Computed values

| Compound | System | Theory | Saddle-point distance R(Al···As) of the bond formed in the reaction [Å] | Saddle-point distance R(C···As) of the bond formed in the reaction [Å] | TS bond length of the scissile Al-C bond [Å] |
|---|---|---|---|---|---|
| clean AlAs(001)-c(4×4)β | reaction Al(CH3)3(g) → Al(CH3)2* + CH3* (dissociative adsorption) at the two atoms of one dimer (bare As and bare As), the dimer is the middle one of its block, 1.28 nm² cell | r2SCAN+rVV10 | 4.00 | 2.14 | 2.44 |